Simulation summary

monoclinic Y2Pd3Cu2 (C2/m) was studied in DFT (r2SCAN), where its reflectance (450 nm) equals 49 %, its reflectance (550 nm) equals 51 %, its reflectance (633 nm) equals 55 % and its reflectance (650 nm) equals 57 %.

Within DFT (r2SCAN), tetragonal Ca3HfRh4 (P4/mmm) is found to have a states at the Fermi level of 0.40 per eV per atom.

Within DFT (r2SCAN), orthorhombic CeNdS3 (Pnma) is found to have an electrons per atom (filled shells, Ce 5d) of 1.7, an electrons per atom (filled shells, Ce 4f) of 1.2, a band centre from the valence band top (filled shells, Ce 4f) of -0.31 eV, an electrons per atom (filled shells, Nd 5d) of 1.8, an electrons per atom (filled shells, S 3p) of 4.7 and a band centre from the valence band top (filled shells, S 3p) of -2.97 eV.

Within r2SCAN+U, orthorhombic CsFeO4 (Pnma) is found to have a hole mass (along b) of 8.1 m_e, a hole mass (along a) of 23 m_e and a hole mass (along c) of 36 m_e.

rhombohedral Ca3BiP (R-3c) was studied in r2SCAN+rVV10, where its energy above hull equals 29 meV/atom, its cohesive energy equals 3.74 eV/atom, its density equals 3.85 g/cm³ and its formation energy with spin-orbit coupling equals -1.180 eV/atom.

Within DFT (r2SCAN), Zr8Bi (I4/mmm) is found to have an interband ε2 (0.5 eV) of 99, an interband ε2 (0.75 eV) of 68, an interband ε2 (1 eV) of 53, an interband ε2 (1.25 eV) of 37, an interband ε2 (1.5 eV) of 28 and an interband ε2 (2 eV) of 23.

Within DFT (r2SCAN), hexagonal TaRu3 (P-6m2) is found to have a states at the Fermi level per eV per atom of its element (Ta 5d) of 0.84 and a states at the Fermi level per eV per atom of its element (Ru 4d) of 0.89.

rhombohedral TiW7 (R-3m) was studied in DFT (r2SCAN), where its states at Fermi level with spin-orbit coupling equals 0.35 per eV per atom and its cohesive energy with spin-orbit coupling equals 7.29 eV/atom.

Within DFT (r2SCAN), cubic Sr6Mg2N (Fm-3m) is found to have a plasma frequency of 2.93 eV, a rms Fermi velocity of 3.94 ×10⁵ m/s, a resistivity times mean free path of 24.5 ×10⁻¹⁶ Ω m² and a spin polarisation of current of -18 %.

hexagonal Cs2RuO3 (P-62c) was studied in r2SCAN+rVV10 shifted to the HSE06 gap, where its refractive index at 589 nm (across c) equals 1.87 and its refractive index at 589 nm (along c) equals 1.73.

TaGaAl2 (I4/mmm) was studied in DFT (r2SCAN), where its mean Bader basin volume (Ta) equals 20.6 Å³, its mean Bader basin volume (Ga) equals 16.9 Å³ and its mean Bader basin volume (Al) equals 12.5 Å³.

monoclinic Ba3CaNp2O9 (C2/m) was studied in DFT (r2SCAN), where its mean electron mass equals 13.00 electron masses.